Calculated properties

| Compound | Space group | Method | Volume [Å³/atom] |
|---|---|---|---|
| AlAg4Ba | P-6m2, #187 | r²SCAN | 22.5 |